First-principles data

compound & symmetry & system & method & result \\
\hline
Ag3Hg2In3Te4Se4 & No. 3 & - & r²SCAN & energy of mixing from Ag3Hg2In3Te8 and Ag3Hg2In3Se8 in the P-4 structure 11.71 meV/atom \\
SrRu2GeAs & No. 107 & (100) slab, 8.5 Å film & PBEsol & theoretical band gap 0.0 eV \\
Ni4Zn3Ga & Pmma & neutral Ni vacancy (site 2 of 2), 32-atom cell, from the pure elements & SevenNet-0 (machine-learned potential) & formation energy 0.5 eV \\
RuS & No. 129 & 2D slab, 2 layers & optB88-vdW & work function 5.0 eV \\